DFT results

[r²SCAN shifted to the HSE06 gap] GdLuV2O8 (I-4m2): optical absorption edge at 1 μm⁻¹ (direct transitions only) = 4.75 eV, calculated absorption onset energy minus bandgap = 0.28 eV, optical absorption edge at 10 μm⁻¹ (direct transitions only) = 5.19 eV, direct absorption coefficient at 589 nm = 0.00 per μm, η_max of an ideal 0.5 μm thick solar cell (direct transitions only) = 0.0 %
[r²SCAN+rVV10] Cs3PuSb2Te6 (C2/m): centroid of the occupied Sb 5s PDOS (E_VBM = 0) = -8.30 eV, Sb 5p PDOS per atom integrated over occupied states = 2.6, Te 5s PDOS per atom integrated over occupied states = 1.8, centroid of the occupied Te 5s PDOS (E_VBM = 0) = -10.37 eV, Te 5p PDOS per atom integrated over occupied states = 4.6, centroid of the occupied Te 5p PDOS (E_VBM = 0) = -1.75 eV
[r²SCAN shifted to the HSE06 gap] CaAlAsO (P63mc): n_o(589 nm) = 2.68, real part of the refractive index for E ∥ c at 589 nm = 2.32
[DFT-r2SCAN] CaMg3Cu8 (R3m): bulk modulus = 94 GPa
[DFT-r2SCAN] Ti4PN2 (Cmcm): elastic tensor component C44 = 98.8 GPa, elastic tensor component C55 = 148 GPa, elastic tensor component C66 = 156 GPa
[DFT-r2SCAN] La2Rh3AgAs4 (P-4m2): DOS at the Fermi level = 0.47 per eV per atom
[DFT-r2SCAN] Ca3LaPt8 (R3m): real part of the dielectric function at 633 nm = -3.6, ε″(633 nm) = 20
[DFT-r2SCAN] ScMg2Zr (P4/mmm): L* (CIELAB colour) = 83, colour parameter a* = -1, CIE 1976 b* coordinate = -1, C* = 1
[DFT-r2SCAN] NaZrS2 (R-3m): imaginary part of the dielectric constant due to interband transitions at 3 eV = 4.8, imaginary part of the dielectric constant due to interband transitions at 5 eV = 4.9
[DFT-r2SCAN] Sr2Zn4SnSi3 (P-4m2): unscreened plasma frequency = 4.42 eV, root-mean-square Fermi velocity = 9.42 ×10⁵ m/s, ρ_0 × λ = 26.1 ×10⁻¹⁶ Ω m², ħω_p,min = 1.24 eV, ħω_p (max) = 5.34 eV, best-axis ρλ = 18.2 ×10⁻¹⁶ Ω m²
[r²SCAN+U] Sr2CoIrO6 (P-1): electron effective mass along a direction 17° from [101] = 2.4 m0, effective electron mass at 30° to the b* axis = 2.8 m0, electron effective mass along a direction 2° from [11−1] = 6.9 m0
[r²SCAN+rVV10] C3H6ClN3O4 (Cmc2_1): calculated direct band gap = 2.73 eV
[DFT-r2SCAN] LaSi2 (C2/m): V_zz at the La nucleus = -4.96 ×10²¹ V/m², EFG asymmetry parameter η at the La site = 0.56, La quadrupolar coupling magnitude = 24.7 MHz, highest pure quadrupole resonance frequency of lanthanum = 5.12 MHz
[r²SCAN+rVV10 shifted to the HSE06 gap] K3Al2As3 (P2_1/m): refractive index in the long-wavelength limit = 2.58, high-frequency relative permittivity = 6.68, refractive index at 589 nm = 2.95, long-wavelength refractive-index anisotropy = 0.188, optical anisotropy Δn (589 nm) = 0.306, optical absorption edge at 1 μm⁻¹ (direct transitions only) = 2.39 eV
[DFT-r2SCAN] La2Au3Si3 (Pmmn): ⟨q_Bader⟩(La) = 1.62 e, ⟨q_Bader⟩(Au) = -1.06 e, ⟨q_Bader⟩(Si) = -0.02 e
[DFT-r2SCAN] K3B6O10Br (R3m): B/G = 1.56, compressional wave velocity = 6.34 km s⁻¹, transverse speed of sound = 3.73 km s⁻¹, Debye sound velocity v_D = 4.13 km s⁻¹, Debye temperature = 522 K, minimum phonon thermal conductivity = 1.4 W/m-K